Ru<sub>2</sub>IrCo<sub>4</sub> [R3m] by r2SCAN (remark: doubtful) => atomic volume 12.5 Å³/atom
Nb<sub>2</sub>Co<sub>2</sub>GaSb [I-42d] by r²SCAN+rVV10 => atomic volume 16.2 Å³/atom
Pt<sub>9</sub>LiAg<sub>2</sub> [P-3m1] by vdW-DF3-opt1 => atomic volume 15.1 Å³/atom
LaAlGe<sub>2</sub> [P-3m1] by HSEsol => atomic volume 22.4 Å³/atom